Simulation summary

* FeCaGeO4 [Pnma, No. 62]: PBE+U net moment 0.00 μB per atom
* Cu3Ir [R-3m, No. 166]: DFT (PBEsol) density of states within about 0.2 eV of the Fermi level 0.601 states/eV per atom, mean Fermi velocity 4.580 10⁵ m/s